First-principles data

[DFT-r2SCAN] interstitial C near the interface of SiO2 on the polar faces of 4H-SiC, 0.6 Å into the amorphous SiO2 from interface 2, the C face, (000-1), of 4H-SiC against SiO2, bonded to 1 C + 2 O at charge +2, bonded to 1 C + 1 H + 1 O + 1 Si at charge -2 (remark: one site in one model; one charge is only metastable; includes a wider rearrangement of the stack; the same calculation in HSE06 missed its lab check): transition level above valence band of 4H-SiC (+1/0) = -0.02 eV, transition level above valence band of 4H-SiC (0/-1) = 3.07 eV